First-principles data

r2SCAN run on amorphous oxide with a metal composition of In:Ga:Zn = 3:1:2, Ga atom (bonded to 4 O; 3.42 Å from the defect) at an O vacancy with one H 2.1 Å away (charge -1; as H on metal; the missing O was bonded to 3 In; the metals nearest to the vacant site are In at 1.8 Å, In at 2.1 Å, In at 2.5 Å, In at 3.7 Å and In at 3.7 Å) (remark: such values missed their lab check; a learned potential made the glass; the structure isn't a minimum in HSE06; it may ionize in a larger cell; metals trap two of the electrons, and in HSE06 such forms are almost never as stable as charge +1; the sign means little, as η is near 1) finished: ⁷¹Ga quadrupolar coupling constant C_Q = -13.1 MHz, ηQ = 0.97
HSE06 run on 4H-carborundum, P–Ti defect pair (P_Si–Ti_Si), 4H polytype, charge 0, spin 1/2, on the quasi-cubic site of Si and the quasi-cubic site of Si, about C1 symmetry, nucleus: Si with 4 C at 1.84 to 1.91 Å, 3.02 Å from the atom with the most spin (remark: the isotropic part lacks core polarization) finished: ²⁹Si principal hyperfine coupling constant (smallest in magnitude) = -34.2 MHz, median-magnitude eigenvalue of A(²⁹Si) = -34.8 MHz, largest-magnitude principal component of A(²⁹Si) = -37.3 MHz
detailed balance with unit sticking on optB88-vdW//rev-vdW-DF2 run on CH3C(CH2)CH3 adspecies on the Al termination of Ni2Al3(10-11) (remark: the same calculation in rev-vdW-DF2 missed its lab check on binding energies) finished: log10(kd/s⁻¹) for desorption at 200 °C = 1.3, log10(kd/s⁻¹) for desorption at 300 °C = 4.1, log10(kd/s⁻¹) for desorption at 400 °C = 6.0
HSE06 run on monoclinic zirconium(IV) oxide (P21/c, no. 14), C–La defect pair (C_O–La_Zr), charge state 0, total spin 1/2, O site with CN = 4 (avg. O–Zr 2.21 Å), point group ≈ C1 finished: sum of C atomic spin populations = 0.59 electrons, sum of La atomic spin populations = 0.03 electrons, sum of O atomic spin populations = 0.30 electrons, sum of Zr atomic spin populations = 0.09 electrons
r2SCAN run on amorphous Ga2O3, Ga atom (bonded to 5 O; to 4 O without the defect; 3.99 Å from the defect) at interstitial H (charge -1; as H on metal; nearest metals Ga at 1.5 Å, Ga at 2.2 Å, Ga at 2.7 Å, Ga at 2.8 Å and Ga at 2.9 Å) (remark: not checked against measurements; a learned potential made the glass; usually not the lowest form at this charge; without the cell's charged background, about 0.2 eV higher per unit of positive charge; with the core hole its sign may differ) finished: initial-state Ga 1s core-level binding energy shift relative to the Ga average in the defect-free film = -0.09 eV, initial-state ΔBE(Ga 1s) vs. the same atom without the defect = -0.45 eV
r2SCAN+rVV10 run on hydroxylated α-Al2O3(0001), with 15.3 bridging OH per nm², band of the wag of CH2 bonded to C and Si (mixed with the rock of CH3 bonded to C; twist of CH2 bonded to C and Si; 2 modes per cell) at the reacting site after the step O-H* + Si(nPr)Cl3 → O-Si(nPr)Cl2* + HCl, 1.4 nm² cell (remark: such values missed their lab check in r2SCAN+rVV10; the product may have lower forms) finished: harmonic freq. (intensity-weighted avg.) = 1217 cm^-1, ν̃_harm with H replaced by ²H = 1009 cm^-1
PBEsol ΔSCF on r2SCAN+rVV10 geometries run on pristine AlN(10-10), surface Al atom (bonded to 3 N, and to F of the adsorbate; 0.2 Å below the adsorbate-free surface's top heavy atom; one of 2 alike) beside intact adsorbed hexafluoroacetylacetone (enol), at a coverage of 1.08/nm² (remark: its lab check passed, but had no case like this; its calibration, in a metal, may not carry over; at best metastable, as a reacted form is lower) finished: binding energy Eb of the aluminum 2p3/2 level with respect to the vacuum level of the surface without adsorbates (calibrated to one measured line) = 78.24 eV
optB88-vdW//rev-vdW-DF2 run on N(CH3)2* → CH3NCH2* + H* on Si-precovered Co/Si-terminated CoSi(100) (12.8 Si/nm²), slab cell with a surface area of 1.17 nm² (remark: not checked against measurements; the surface itself rearranges) finished: ΔE of reaction with adsorbates at infinite separation = 0.13 eV
DD-r2SCAN run on rutile TiO2 (P42/mnm), Re on Ti's site, net spin 2 μB at charge +1 and 3 μB at charge 0, in a metastable form at charge +1 (remark: the carrier changes its orbital on the way; depends on the cell's size; the host also self-traps holes; from an extrapolated curve; such barriers missed their lab check, and real ones can be far lower) finished: classical hole capture barrier at charge 0 from the configuration coordinate diagram = 0.68 eV
PBEsol on r2SCAN geometries run on excess Co atom in non-crystalline AlN, q = 0, cell-to-cell mean (remark: not checked against measurements; a learned potential made the glass; a lower path may be missing) finished: overall barrier to travel 10 Å from the most stable position = 2.61 eV
ωB97M-V//ωB97X-D3(BJ) run on gas-phase dissociation Pd(OH)(dmap) → Pd(OH) + dmap, dmap: 1-dimethylamino-2-propoxo (remark: not checked against measurements) finished: BDE(0 K) = 2.97 eV
rev-vdW-DF2//r2SCAN+rVV10 run on bare Al(111), reaction Ta(NMe2)5 → Ta(NMe2)4* + NMe2* (dissociative adsorption), 1.10 nm² cell (remark: not checked against measurements) finished: energy of adsorption before reaction, with negative values for bound states = -0.84 eV, E_rxn at the most stable site found (product vs. separated reactants) = -0.77 eV
RPBE on r2SCAN geometries run on cubic zirconium(IV) carbide (ZrC) (Fm-3m, no. 225), vacancy-assisted Ir migration, replacing zirconium, with a zirconium-site vacancy as its partner (remark: not checked against measurements; a lower path may be missing; activation energies built on it missed their lab check) finished: 3D migration barrier = 5.15 eV, maximum saddle-point energy of the dopant-moving jumps, with the lowest dopant–vacancy pair as zero = 4.86 eV
harmonic transition-state theory on rev-vdW-DF2 run on elementary step RuCl2(CO)3* → RuCl(CO)3* + Cl* on NH-covered Ru(0001) with 7.9 preadsorbed NH per nm², slab cell with a surface area of 1.02 nm² (remark: this method missed its lab check on clean surfaces' barriers; the layer rearranges into a higher form than its reference, and a lower one may exist; the barrier may be too high, as the path starts above the reactants' lowest state; may be too fast, as any rise to the separated fragments isn't counted) finished: log10 k_fwd (s⁻¹) at 200 °C = 5.5, log10 k_fwd (s⁻¹) at 300 °C = 6.8, log10 k_fwd (s⁻¹) at 400 °C = 7.8
r2SCAN+rVV10 run on α-cristobalite SiO2(101) with 4.9 single silanols per nm², gain peak (mostly the symmetric C-H stretch of CH2 bonded to two C) in the infrared difference spectrum (after less before, reacting groups only, field normal to the surface, 20 cm-1 line width) of the step O-H* + SiMe3(NC4H8) → O-SiMe2(NC4H8)* + CH4, 1.6 nm² cell (remark: not checked against measurements; the product may have lower forms) finished: increase in IIR per cell, reported as one line of the same peak amplitude = 6.4 km/mol
HSE06 ΔSCF on r2SCAN+rVV10 geometries run on F-terminated monoclinic HfO2(001) (7.6 bridging F/nm²), C atom (bonded to H, N and C; one of 2 alike) of intact adsorbed pyridine, at a coverage of 0.95/nm² (remark: its lab check passed, but had no case like this; one of several forms of this termination; the surface is metastable, as it has a lower form) finished: binding energy Eb of the carbon 1s level with respect to the vacuum level of the surface without adsorbates (calibrated to one measured line) = 291.82 eV